scandium chromium arsenide ScCrAs₂ in R3̄m, rhombohedral
functional: DFT-r2SCAN
absorption of a small sphere in water (400 to 700 nm): 13 μm²/μm³
absorption of a small sphere in water (700 to 1350 nm): 5.3 μm²/μm³

La3RuRh in P21/c
functional: DFT-r2SCAN
volume: 27.5 Å³ per atom

HfTi3N2 in C2/m
functional: DFT-r2SCAN
electrons per atom (filled shells, Hf 5d): 2.6
band centre from the Fermi level (filled shells, Hf 5d): -3.71 eV
electrons per atom (filled shells, Ti 3d): 2.7
band centre from the Fermi level (filled shells, Ti 3d): -1.77 eV
electrons per atom (filled shells, N 2p): 4.1
band centre from the Fermi level (filled shells, N 2p): -5.46 eV

Y-Pd-Pt compound Y₂PdPt in Pmc2₁, orthorhombic
functional: DFT-r2SCAN
states at the Fermi level: 0.62 per eV per atom

W-Cr-Ir compound WCrIr₆ in P4/mmm, tetragonal
functional: DFT-r2SCAN
absorption of a small sphere in water (400 to 700 nm): 7.0 μm²/μm³
absorption of a small sphere in water (700 to 1350 nm): 3.6 μm²/μm³

barium lanthanum iron oxide Ba₃LaFe₂O₉ in P3̄m1, trigonal
functional: r2SCAN+U
mean Bader basin volume (Ba): 22.0 Å³
mean Bader basin volume (La): 16.7 Å³
mean Bader basin volume (Fe): 6.9 Å³
mean Bader basin volume (O): 12.9 Å³

Fe3Co3Ge2 in Pmmm
functional: DFT-r2SCAN
unscreened plasma energy of free electrons: 4.37 eV
least unscreened plasma energy over polarisations: 3.94 eV
lowest plasmon: 19.88 eV
plasmonic quality −ε1/ε2 at 633 nm: 0.05
sunlight absorbed by an opaque piece: 42 %
daylight through a 10 nm film: 21 %

Hf4NbGa3 in I4/mcm
functional: DFT-r2SCAN
mean Bader basin volume (Hf): 16.7 Å³
mean Bader basin volume (Nb): 18.1 Å³
mean Bader basin volume (Ga): 21.5 Å³

Ca-Cu-In compound CaCu₂In in Pmma, orthorhombic
functional: DFT-r2SCAN
permittivity at 633 nm (ε1): -9.9
permittivity at 633 nm (ε2): 14

beta-Sn₃Co
functional: DFT-r2SCAN
nearest neighbours (Co–Sn): 2.70 Å

Nb₃Sb₂Te₅ in I4̄3m, cubic
functional: DFT-r2SCAN
electron density of states mass: 0.88 m_e
effective density of conduction states at 300 K: 2.1e+19 per cm³
distance to the next conduction band: 0.25 eV
hole mass: 1.7 m_e
hole density of states mass: 5.2 m_e
effective density of valence states at 300 K: 3e+20 per cm³

magnesium gallium telluride MgGaTe₃ in P2₁/m, monoclinic
functional: r2SCAN+rVV10
permittivity at 633 nm (ε1): 4.2
permittivity at 633 nm (ε2): 1.4

CeSCl in Pbca, orthorhombic
functional: r2SCAN+rVV10
net magnetic moment: 0.33 μB per atom

Tm-Fe-Sn compound TmFe₆Sn₆ in P6/mmm, hexagonal
functional: DFT-r2SCAN
remark: metallic, and in good metals electrons carry most of the heat
bulk over shear modulus: 1.61
longitudinal sound speed: 4.64 km/s
transverse sound speed: 2.70 km/s
mean sound speed: 3.00 km/s
Debye temperature: 344 K
minimum lattice thermal conductivity: 0.83 W/(m K)

cesium sodium iron hydride Cs₂NaFeH₆ in P3̄m1, trigonal
functional: DFT-r2SCAN
formation energy: -0.20 eV per atom

Ag-Au-Al compound AgAu₃Al₂ in C2/m, monoclinic
functional: DFT-r2SCAN
colour CIELAB (L*): 85
colour CIELAB (a*): 0.00
colour CIELAB (b*): 1
colour CIELAB (C*): 1